Within r²SCAN+rVV10, Cu 5-atom cluster supported on TiN(111) with a complete NH layer occupying the next layer of N sites (not reacted with the substrate) (remark: this method missed its lab check; a lower flat form between the capping groups may have been missed; an idealized termination) is found to have an energy of the heaped or upright form less the flat-lying form of -1.62 eV.
Within DFT (PBEsol), a 3-atom In cluster on α-cristobalite SiO2(101) with 4.9 single silanols per nm² (unreacted with the surface) (remark: the same calculation in r2SCAN+rVV10 missed its lab check; may include a change of the surface itself) is found to have an energy of the heaped or upright form less the flat-lying form of -0.01 eV.